DFT results

* BiFe2AlO6 (space group P4/mmm): WC (remark: doubtful: it includes the strain energy of another functional's geometry) formation energy -1.10 eV per atom
* Nb3PbC (space group Cmcm): MS1 (remark: doubtful: it includes the strain energy of another functional's geometry) formation energy -0.24 eV per atom
* CrPTi (space group P-62m, No. 189), +0.8% biaxial strain parallel to (0001): optB88-vdW density of states within about 0.2 eV of the Fermi level 0.551 states/eV per atom
* Pb3STe2 (space group Immm, No. 71), +3% biaxial strain parallel to (010): HSE06 volume 33.6 Å³ per atom
* AgF6Ru (space group R-3, No. 148), uniaxially strained by -2.4% along [0001]: HSE06 (remark: doubtful: the cell may not be fully relaxed) energy relative to the unstrained cell -0.127 meV/atom
* NY5 (space group R-3m, No. 166), -2.25% strain along the [1-100] axis, no transverse cell relaxation: r2SCAN mean distance to the nearest neighbour 2.942 Å, shortest distance from Y to its first shell of neighbours 2.406 Å, longest distance from Y to its first shell of neighbours 3.771 Å
* YScCO (space group R-3m): PBEsol (remark: doubtful: the gap is so narrow that the bands may be inverted) electron effective mass 0.29 electron masses
* ordered Ga0.25Sc0.5In0.25N (space group P2/m, No. 10): PBEsol formation energy -0.99 eV per atom